Computed values

compound & case & functional & remark & energy of substitution [eV] \\
\hline
β-Si$_{3}$N$_{4}$ & substitutional Cd impurity at the Si site (Cd$_\text{Si}$), 1/18 substitution & LDA & doubtful: it includes the strain energy of another functional's geometry & 8.69 \\